First-principles data

Task: estimate the DFT (LDA) result for the (110) surface of zinc-blende BP in F-43m (9.6 Å film) (remark: doubtful: it includes the strain energy of another functional's geometry).
Answer: surface energy 2.4 J/m2

Q: What does PBE+D3(BJ) give for a (100) slab of perovskite LaLuO<sub>3</sub> (12.0-Å-thick slab) (remark: doubtful: it includes the strain energy of another functional's geometry)?
A: The surface energy is 1.3 J/m2.